compound, symmetry, method, states at the Fermi level [per eV per atom]
orthorhombic intermetallic Pt2Sn, Pnma, DFT-r2SCAN, 0.27